DFT results

ScNbMnFe (P42/mmc), +3% biaxial strain in the (001) plane; PBEsol+SOC; D(E) averaged from about 0.2 eV below to about 0.2 eV above E$_F$: 0.937 states/eV per atom; maximum spin magnetic moment on a single atom: 0.528 μ_B; largest magnitude of the atomic orbital moment μ$_L$: 0.019 μ_B
KNaBeGeCl$_6$ (R3, rhombohedral); PET-MAD-S 1.6+D3(BJ) (machine-learned potential); volume: 27.1 A^3/atom
TiIr (Pm$\bar{3}$m, cubic), under 4 GPa; AM05; D(E) averaged from about 0.2 eV below to about 0.2 eV above E$_F$: 1.678 states/eV per atom
Ti$_2$CN (P$\bar{3}$m1, trigonal), P$\bar{3}$m1-ordered, unlike-pair fraction 33%; LDA (remark: doubtful: it includes the strain energy of another functional's geometry); E$_f$: -1.39 eV atom⁻¹
V2Al5Fe (Cmmm), at 2.5 GPa; r2SCAN; D(E) averaged from about 0.2 eV below to about 0.2 eV above E$_F$: 0.288 states/eV per atom; degree of spin polarisation around E$_F$: -76.76 %; maximum spin magnetic moment on a single atom: 2.834 μ_B
Al8PAs3Sb4 (C2), +0.75% uniaxial strain along [010]; PBEsol; directional harmonic mean hole mass ⟨1/m$_h$*⟩⁻¹: 0.216 m0
TaNb3As2P2 (Cm), +0.75% biaxial strain in the (001) plane; HSEsol; calculated electronic band gap: 0.00 eV
HfAuNi4 (F-43m); PBEsol; volume: 12.6 A^3/atom
Ti6CSe2 (C2/m); rMS-RPBEl (remark: doubtful: it includes the strain energy of another functional's geometry); E$_f$: -0.78 eV atom⁻¹
In3BAl2Sb6 (Pmm2); r2SCAN; E$_f$: -0.05 eV atom⁻¹
Ga$_6$PAs$_5$ (C2, monoclinic), +3% strain along the [100] axis, no transverse cell relaxation; HSE06; effective mass of electrons: 0.06 m0
C$_{36}$H$_{30}$O$_6$ (P$\bar{1}$, triclinic); rVV10 (remark: doubtful: the cell isn't fully relaxed); E$_f$: -0.16 eV atom⁻¹
InGaZnO4 (R3m); optB88-vdW; volume: 12.2 A^3/atom
La$_5$Ge$_4$ (C2/m, monoclinic); PET-OMAD-S (machine-learned potential); shear modulus (VRH average): 25.44 GPa; E$_{Hill}$: 65.74 GPa; VRH Poisson's ratio: 0.292; longitudinal sound velocity v$_l$ (polycrystalline): 3.575 km s⁻¹; transverse wave speed c$_T$ in a polycrystalline solid: 1.938 km s⁻¹; θ$_D$ from elastic constants: 215.1 K
Ba$_2$ZnGa (Imm2, orthorhombic); PBEsol; E$_f$: -0.26 eV atom⁻¹
BeSiP$_2$ (Amm2, orthorhombic); r2SCAN; θ$_D$ from elastic constants: 699.3 K
CrIr$_3$Ru$_2$ (Amm2, orthorhombic), uniaxial strain ε = -1% along [010]; PBEsol; volume: 13.3 A^3/atom
Fe7Ni2 (P-3m1); rVV10; volume: 11.8 A^3/atom
Ni2In-type CaH2 (P63/mmc), started as P63/mmc; B3PW91; absorption edge at α = 10 μm⁻¹: 3.944 eV; R at 589 nm: 13.13 %; index of refraction at 589 nm: 2.136; extinction coefficient at 589 nm: 0.000; index of refraction at 193 nm: 2.628; extinction coefficient at 193 nm: 1.800
Ti$_2$Si$_2$CrC$_5$ (P3m1, trigonal); PBEsol+SOC; maximum spin magnetic moment on a single atom: 1.941 μ_B; largest magnitude of the atomic orbital moment μ$_L$: 0.022 μ_B
Cd$_2$SSe (Pmmn, orthorhombic); HSE06; calculated electronic band gap: 0.63 eV
Ru$_3$Si (Fm$\bar{3}$m, cubic); TM; total magnetic moment per atom: 0.46 μ_B/atom
NaYCl$_2$Br$_2$ (R3m, rhombohedral); PET-OMat-S (machine-learned potential) (remark: without LO-TO splitting); maximum zone-center phonon frequency (no LO-TO splitting): 235 cm⁻¹
Au2CdGeS3Se (Cm); BLYP; directional harmonic mean hole mass ⟨1/m$_h$*⟩⁻¹: 0.444 m0